First-principles data

| Crystal | Symmetry | Case | Functional | Remark | Result |
|---|---|---|---|---|---|
| monoclinic hafnium oxide | - | sulfur–scandium defect pair (S_O–Sc_Hf), O site (3 × Hf, 2.04–2.14 Å), q = +1 | r2SCAN | such values missed their lab check | initial-state O 1s BE shift vs. pristine bulk (one atom, 1.9 Å from defect center) 2.35 eV; initial-state O 1s BE shift vs. pristine bulk (one atom, 2.3 Å from defect center) 0.22 eV; initial-state O 1s BE shift vs. pristine bulk (one atom, 2.4 Å from defect center) 0.03 eV; initial-state O 1s BE shift vs. pristine bulk (one atom, 2.6 Å from defect center) -0.05 eV; initial-state O 1s BE shift vs. pristine bulk (one atom, 3.2 Å from defect center) 0.30 eV; initial-state chemical shift of the oxygen 1s binding energy, referenced to the perfect host, for the atom with the 3rd highest value among 3 distinct kinds located 3.3 Å from the centre of the defect 0.12 eV |
| cubic yttrium oxide | Ia-3, cubic | hafnium–silicon defect pair (Hf_Y–Si_Y), charge state -2, Y site with 6 O neighbours at 2.25–2.33 Å and Y site with 6 O neighbours at 2.28 Å | r2SCAN | such values missed their lab check | initial-state O 1s BE shift vs. pristine bulk (one atom, 2.0 Å from defect center) -1.05 eV; initial-state O 1s BE shift vs. pristine bulk (one atom, 2.1 Å from defect center) -0.64 eV; initial-state O 1s BE shift vs. pristine bulk (one atom, 2.3 Å from defect center) 0.17 eV; initial-state chemical shift of the oxygen 1s binding energy, referenced to the perfect host, for the atom with the 3rd highest value among 3 distinct kinds located 3.2 Å from the centre of the defect -1.15 eV; initial-state O 1s core-level shift (ΔBE) from pristine bulk for one atom in the shell 3.2 Å from the defect center, ranked 2nd of the shell's 3 site classes by decreasing value -0.18 eV; initial-state O 1s BE shift vs. pristine bulk (one atom at 3.2 Å from the defect center, highest-valued of 3 distinct environments there) 0.05 eV |
| monoclinic ZrO2 | P21/c | Sr on Zr's site next to a vacancy of O, charge 0, on the O site with 3 Zr at 2.05 to 2.16 Å | r2SCAN | such values missed their lab check | initial-state O 1s core-level shift (ΔBE) from pristine bulk for one atom in the shell 3.0 Å from the defect center, ranked 2nd of the shell's 3 site classes by decreasing value 0.27 eV; initial-state O 1s BE shift vs. pristine bulk (one atom at 3.0 Å from the defect center, highest-valued of 3 distinct environments there) 0.55 eV; initial-state ΔE_B(O 1s) w.r.t. perfect crystal (avg. of 2 atoms at r = 3.3 Å from defect center, lower-valued of 2 site types at this r) -0.47 eV; O 1s BE shift vs. defect-free bulk in the initial-state approximation (single atom 3.3 Å from the defect centre, higher-valued of 2 environments at this distance) 0.07 eV; initial-state O 1s BE shift vs. pristine bulk (one atom, 4.0 Å from defect center) 0.08 eV; initial-state O 1s BE shift vs. pristine bulk (one atom, 5.0 Å from defect center) 0.52 eV |
| hafnium silicate | I4_1/amd, tetragonal | titanium–vacancy defect pair (Ti_Hf–V_O), q = +2 | r2SCAN | such values missed their lab check | initial-state O 1s BE shift vs. pristine bulk (one atom, 3.3 Å from defect center) 0.54 eV; O 1s binding energy shift from the defect-free crystal in the initial-state approximation, for one atom 3.4 Å from the defect centre (lower value of 2 site types at this distance) 0.38 eV; O 1s BE shift vs. defect-free bulk in the initial-state approximation (single atom 3.4 Å from the defect centre, higher-valued of 2 environments at this distance) 0.55 eV; initial-state O 1s BE shift vs. pristine bulk (one atom, 3.5 Å from defect center) 0.39 eV; initial-state Si 2p BE shift vs. pristine bulk (one atom, 3.6 Å from defect center) 0.95 eV; initial-state O 1s BE shift vs. pristine bulk (one atom, 3.6 Å from defect center) 1.05 eV |
| alpha-alumina | R-3c, rhombohedral | calcium–vacancy defect pair (Ca_Al–V_O), q = +1 | r2SCAN | such values missed their lab check | initial-state O 1s BE shift vs. pristine bulk (one atom, 2.8 Å from defect center) 0.67 eV; initial-state O 1s BE shift vs. pristine bulk (one atom, 3.0 Å from defect center) 0.70 eV; O 1s binding energy shift from the defect-free crystal in the initial-state approximation, for one atom 3.1 Å from the defect centre (lower value of 2 site types at this distance) -0.46 eV; initial-state O 1s core-level binding energy shift relative to the pristine crystal, averaged over 2 atoms at 3.1 Å from the defect center (higher value of 2 inequivalent site types at that distance) 1.00 eV; initial-state O 1s BE shift vs. pristine bulk (one atom, 4.3 Å from defect center) 0.80 eV |
| beta-gallium oxide | - | indium–silicon defect pair (In_Ga–Si_Ga), q = +1, 6-fold and 4-fold coordinated Ga sites, host Ga–O bond lengths 1.94–2.07 Å and 1.84–1.87 Å, respectively | r2SCAN | such values missed their lab check | initial-state O 1s BE shift vs. pristine bulk (one atom, 0.9 Å from defect center) 0.86 eV; initial-state O 1s BE shift vs. pristine bulk (one atom, 2.2 Å from defect center) 0.85 eV; initial-state O 1s BE shift vs. pristine bulk (one atom, 2.3 Å from defect center) 0.26 eV; initial-state O 1s BE shift vs. pristine bulk (one atom, 2.4 Å from defect center) 0.35 eV; initial-state O 1s BE shift vs. pristine bulk (one atom, 2.8 Å from defect center) 0.74 eV; average change in oxygen 1s binding energy from its perfect-crystal value for 2 atoms 2.9 Å from the defect center (initial-state approximation) 0.45 eV |